With transition-state theory on optB88-vdW//r2SCAN+rVV10, we obtain for pyridine adsorbed on bare Mo(110) surface (slab cell with a surface area of 1.12 nm²) (remark: not checked against measurements) an E_a(molecular desorption, 250 °C) in the Arrhenius rate law of 2.67 eV, a lg(k_des/s⁻¹), molecular desorption, T = 150 °C of -13.6, a lg(k_des/s⁻¹), molecular desorption, T = 250 °C of -7.4, a lg(k_des/s⁻¹), molecular desorption, T = 350 °C of -3.3 and a lg(k_des/s⁻¹), molecular desorption, T = 450 °C of -0.4.

Calculations on a single oxygen vacancy co-decorated with H and F near the amorphous SiO2/amorphous InGaZnO4 heterointerface (z = 5.6 Å into amorphous SiO2, with z = 0 at interface 1) with r2SCAN (remark: one site in one model; not checked against measurements) yield a passivation reaction energy (negative if exothermic) exchanging atoms with H2 molecules and F2 molecules, Fermi level at mid-gap of amorphous InGaZnO4 of -5.02 eV and a passivation reaction energy (negative if exothermic) from HF (Fermi level at mid-gap of amorphous InGaZnO4) of -2.20 eV.

With DD-PBE0 on HSE06 geometries, we obtain for a N_Ge center in diamond-cubic Ge (Fd-3m, No. 227) (at the measured lattice, charge 0, spin 1/2, about C3v symmetry, nucleus: Ge with 4 Ge at 2.44 to 2.49 Å, 2.49 Å from the atom with the most spin, mean of 6 alike) (remark: probably depends on the cell's size; sensitive to the k-mesh; rough, as it's sensitive to the k-mesh; the isotropic part lacks core polarization) an isotropic ⁷³Ge hyperfine constant of -8.16 MHz and a b(⁷³Ge) (hyperfine tensor with A∥ = a + 2b) of -0.57 MHz.

Calculations on an isolated pair of neutral Li and Co atoms (lowest electronic state found, relative to the separate atoms) with scalar-relativistic MP2 (remark: not checked against measurements) yield an interaction energy ΔE_int at 0.07 Å of 10045.7 eV, an interaction energy ΔE_int at 0.1 Å of 5902.4 eV, an interaction energy ΔE_int at 0.125 Å of 4137.4 eV, an interaction energy ΔE_int at 0.15 Å of 3040.2 eV, an interaction energy ΔE_int at 0.2 Å of 1770.8 eV and an interaction energy ΔE_int at 0.25 Å of 1093.0 eV.